DFT results

With HSE06, we obtain for Zn12In (I4/mmm) a formation energy of 0.06 eV per atom.
Calculations on sulfur-site antimony (site 3 of 7) in Cd4HgZn2S7 (Cm) (1 in 21) with TASK yield a net spin moment of the cell of 1 μB and a largest spin moment on one atom of 0.289 μB.